* ZnAl6 (R-3m), neutral interstitial N atom, 28-atom supercell: DFT (PBE) D(E) averaged from about 0.4 eV below to about 0.4 eV above EF 0.355 states/eV per atom
* Sn2Ge5Si (R3m), neutral Si-on-Ge antisite (site 2 of 5), 32-atom cell: r2SCAN meta-GGA D(E) averaged from about 0.4 eV below to about 0.4 eV above EF 0.056 states/eV per atom
* RuRhAl2 (P4/mmm), neutral missing Rh atom, 32-atom supercell: DFT (PBE) (remark: doubtful) D(E) averaged from about 0.4 eV below to about 0.4 eV above EF 0.406 states/eV per atom
* AuAgIn (F-43m), Pb incorporated on the In sublattice, 1/8 substitution: DFT (PBEsol) D(E) averaged from about 0.4 eV below to about 0.4 eV above EF 0.367 states/eV per atom
* cubic Laves phase HfW2, neutral interstitial O atom, 24-atom supercell: r2SCAN meta-GGA D(E) averaged from about 0.4 eV below to about 0.4 eV above EF 0.417 states/eV per atom
* HfNbCN (P4/mmm), neutral missing N atom, +1.5% biaxial strain in the (001) plane of the ordered structure, 32-atom supercell: DFT (PBEsol) D(E) averaged from about 0.4 eV below to about 0.4 eV above EF 0.360 states/eV per atom
* BiTaS4 (P-6m2), Pb substituting for Bi, 1 in 4: DFT-LDA D(E) averaged from about 0.4 eV below to about 0.4 eV above EF 0.656 states/eV per atom
* MoGaAs (Fmm2), Sb substituting for As, under +0.8% of biaxial strain in the (110) plane, 11.1% Sb: DFT (PBEsol) D(E) averaged from about 0.4 eV below to about 0.4 eV above EF 0.277 states/eV per atom
* W2C (tungsten semicarbide) (P-31m), neutral interstitial H atom, 27-atom supercell: rVV10 D(E) averaged from about 0.4 eV below to about 0.4 eV above EF 0.544 states/eV per atom
* IrAuAg2 (Pmm2): DFT-LDA D(E) averaged from about 0.4 eV below to about 0.4 eV above EF 0.673 states/eV per atom
* Sn2Ge2CSi7 (Cm): r2SCAN meta-GGA D(E) averaged from about 0.4 eV below to about 0.4 eV above EF 0.125 states/eV per atom
* TiN (titanium mononitride) (I4/mmm), O incorporated on the N sublattice, (001)-oriented, in-plane biaxial strain of -1%, 1 of 16 sites doped: DFT (PBEsol) D(E) averaged from about 0.4 eV below to about 0.4 eV above EF 0.382 states/eV per atom
* AlInB4N6 (Cm): r2SCAN meta-GGA D(E) averaged from about 0.4 eV below to about 0.4 eV above EF 0.117 states/eV per atom
* Hf2Zr3NbN6 (P3m1), Ta incorporated on the Nb sublattice, 1/4 substitution: DFT (PBEsol) D(E) averaged from about 0.4 eV below to about 0.4 eV above EF 0.282 states/eV per atom
* ordered InP0.5Sb0.5 (R3m): MS2 D(E) averaged from about 0.4 eV below to about 0.4 eV above EF 0.047 states/eV per atom
* WMoB4 (R3m), neutral W-on-Mo antisite, 24-atom cell: r2SCAN meta-GGA D(E) averaged from about 0.4 eV below to about 0.4 eV above EF 0.261 states/eV per atom
* ordered Zr0.5Ti0.5Si (Pmn21), neutral Si interstitial, 32-atom supercell: DFT (PBE) D(E) averaged from about 0.4 eV below to about 0.4 eV above EF 0.434 states/eV per atom
* GeSiCSn (P3m1), neutral Ge on the Si site, 36-atom supercell: PBE+D3(BJ) D(E) averaged from about 0.4 eV below to about 0.4 eV above EF 0.070 states/eV per atom
* CrFeB4 (P-6m2), neutral Cr on the Fe site, 24-atom supercell: r2SCAN+rVV10 D(E) averaged from about 0.4 eV below to about 0.4 eV above EF 0.350 states/eV per atom
* CuO (P42/mmc), Cl substituting for O, under +1% of biaxial strain in the (001) plane, 25% Cl: r2SCAN+D4 D(E) averaged from about 0.4 eV below to about 0.4 eV above EF 0.605 states/eV per atom
* ordered Ta0.6Nb0.4N (Amm2): DFT (PBEsol) D(E) averaged from about 0.4 eV below to about 0.4 eV above EF 0.111 states/eV per atom
* NaAlSi (P4/nmm): optB86b-vdW D(E) averaged from about 0.4 eV below to about 0.4 eV above EF 0.140 states/eV per atom
* Hf2Ta3C5 (R-3m), O substituting for C (site 2 of 3), 6.67% O: TPSS D(E) averaged from about 0.4 eV below to about 0.4 eV above EF 0.250 states/eV per atom
* NbO (niobium(II) oxide) (Pm-3m), neutral missing O atom, 24-atom supercell: DFT (PBEsol) D(E) averaged from about 0.4 eV below to about 0.4 eV above EF 0.405 states/eV per atom
* NbPS (Immm), neutral P interstitial, 30-atom supercell: r2SCAN meta-GGA D(E) averaged from about 0.4 eV below to about 0.4 eV above EF 0.405 states/eV per atom
* ScRu (R-3m): DFT (PBE) D(E) averaged from about 0.4 eV below to about 0.4 eV above EF 0.889 states/eV per atom, direction-averaged Drude plasma frequency 7.348 eV, basal-plane Drude plasma energy ħω_p 7.344 eV, Drude plasma energy ħω_p along the c axis 7.357 eV, orientation-averaged ρλ product 6.353 10⁻¹⁶ Ω m², resistivity–mean free path product in the basal plane 6.364 10⁻¹⁶ Ω m²
* Mo2Si3C5 (Imm2): vdW-DF-cx D(E) averaged from about 0.4 eV below to about 0.4 eV above EF 0.353 states/eV per atom
* VNiSi (F-43m): DFT (PBE) (remark: doubtful) D(E) averaged from about 0.4 eV below to about 0.4 eV above EF 0.985 states/eV per atom, spin polarisation near the Fermi level 66.37 %
* NbMo (Cmm2), W substituting for Nb (site 3 of 3), 16.7% W: r2SCAN meta-GGA D(E) averaged from about 0.4 eV below to about 0.4 eV above EF 0.629 states/eV per atom
* VSiC2 (P3m1), Ga incorporated on the Si sublattice, 1/9 substitution: DFT-LDA D(E) averaged from about 0.4 eV below to about 0.4 eV above EF 0.537 states/eV per atom, spin polarisation near the Fermi level 16.07 %, maximum atom-resolved spin moment 0.577 Bohr magnetons
* MoSiC2 (P-4m2), Ga incorporated on the Mo sublattice, 1/8 substitution: DFT-LDA D(E) averaged from about 0.4 eV below to about 0.4 eV above EF 0.583 states/eV per atom
* NbMo2CN2 (P3m1), B incorporated on the C sublattice, 1/4 substitution: DFT (PBE) D(E) averaged from about 0.4 eV below to about 0.4 eV above EF 0.283 states/eV per atom